Within MACE-MPA-0 (machine-learned potential), a (010) slab of ordered Hf₀.₅ZrTi₀.₅N (Amm2, no. 38) (11.4 Å thick) is found to have an E_surf of 2.0 J/m².
Within DFT-HSE06, tellurium-site silicon in Cu₂HgSnTe₄ (I-42m, no. 121) (substitution level 1/16) is found to have a ΔE_sub of 2.5 eV.
Within DFT-HSE06, a (11-20) slab of SrBeAsH (P3m1, no. 156) (4.0 Å thick) is found to have a valence band maximum below the vacuum level of 4.5 eV.
Niobium-site gadolinium in A15 Nb₃Pt (Pm-3n, no. 223) (substitution level 1/24) was studied in DFT-PBEsol, where its lattice constant a equals 5.155 Å, its average nearest-neighbor distance at the 14-coordinate dopant site equals 3.050 Å and its ΔV_atom/V_atom equals 1.349 %.
Germanium-site aluminum in ordered Sn₀.₂₅Ge₀.₇₅Te (R3m, no. 160) (substitution level 1/12) was studied in DFT-HSE06, where its calculated electronic gap between occupied and empty levels equals 0.000 eV.
The (10-10) surface of PdRhSe3 (R-3) (5.5 Å film) was studied in DFT-r2SCAN, where its calculated band-gap energy equals 0.0 eV.
CrAl₄ (I4/m, no. 87) was studied in DFT-PBEsol, where its magnetic moment per atom equals 0.1 μ_B/atom.
AgZnInTe₃ (Cm, no. 8) was studied in DFT-r2SCAN, where its E_form equals -0.4 eV per atom.
The (101) surface of RhCo (P4/mmm) (10.5 Å film) was studied in DFT (LDA) (remark: doubtful: it includes the strain energy of another functional's geometry), where its E_surf equals 2.5 J/m².
Within DFT-HSE06, a (100) slab of Au₃GaSn (P2₁/m, no. 11) (10.9 Å thick) is found to have a work function Φ of 4.5 eV.
A (100) slab of LaFeCN (P4/nmm, no. 129) (5.4 Å thick) was studied in BLYP, where its mean density of states in a window of roughly ±0.2 eV centred on E_F equals 0.706 states/eV per atom, its spin polarisation in the vicinity of the Fermi level equals -12.37 % and its maximum spin magnetic moment on a single atom equals 2.078 Bohr magnetons.
Within HISS, Ga3AlN3As (Cm) is found to have a mean density of states in a window of roughly ±0.4 eV centred on E_F of 0.007 states/eV per atom.